r2SCAN predicts that orthorhombic MgPbSn2Te4 in Imma (Imma order with 62% unlike pairs) has a calculated energy gap of 0.0 eV.